Simulation summary

* Al8Cu3GaO15 (space group Cm): r2SCAN meta-GGA ρ_calc 4.52 g/cm3